Computed values

crystal, symmetry, functional, result
PtTi3Te6, No. 148, r²SCAN, absorption of a small sphere in water (400 to 700 nm) 16 μm²/μm³; absorption of a small sphere in water (700 to 1350 nm) 7.1 μm²/μm³
K2TcBr2Cl4, No. 12, r²SCAN+rVV10, "electrons per atom (filled shells, Cl 3p) 5.5; band centre from the valence band top (filled shells, Cl 3p) -2.13 eV"